| crystal | space group | system | theory | remark | result |
|---|---|---|---|---|---|
| TiHfCN | R3m | -1.5% axial strain in the [0001] direction | DFT-r2SCAN | - | DOS near EF (about ±0.2 eV) 0.289 states/eV per atom; mean Fermi speed 6.812 10⁵ m/s; ΔE vs. the undeformed cell 3.513 meV atom⁻¹; axial stress under uniaxial loading (tensile positive) -6.827 GPa |
| KNaTa2Se6 | P4/mmm | - | SevenNet-l3i5 (machine-learned potential) | - | lowest Γ-point phonon frequency excluding acoustic modes (imaginary reported as negative) -91.28 cm^-1 |
| hcp Co | P63/mmc | +2.4% biaxial strain in the (0001) plane, other dimensions held | PET-OMat-S (machine-learned potential) | - | lowest Γ-point phonon frequency excluding acoustic modes (imaginary reported as negative) 145.0 cm^-1 |
| Hf2GeSiO8 | Cmmm | - | MACE-MPA-0 (machine-learned potential) | - | isotropic shear modulus μ (Hill approximation) 115.6 GPa; aggregate Young's modulus Y (VRH) 293.4 GPa; Poisson's ratio (Hill) 0.269; vL (polycrystal) 6.943 km/s; polycrystalline shear wave velocity 3.901 km/s; Debye temperature derived from elastic moduli 587.1 K |
| MnNi | Amm2 | - | DFT-PBEsol | doubtful: the average over energy may be far from the value at the Fermi level itself, and can even change the other way | DOS near EF (about ±0.4 eV) 1.270 states/eV per atom |
| Ge5SiN8 | I-4 | +1% biaxial strain in the (001) plane | PBE+D3(BJ) | doubtful | hole effective mass (harmonic mean over directions) 1.481 m0 |
| Gd2RuMnO6 | Fm-3m | - | DFT (LDA) | - | calculated band gap 0.0 eV |
| Ge3Si7 | R3m | +0.8% isotropic strain within the (010) plane | DFT-PBEsol | - | ΔE vs. the undeformed cell 1.567 meV atom⁻¹; mean in-plane normal stress in the tension-positive convention 1.513 GPa |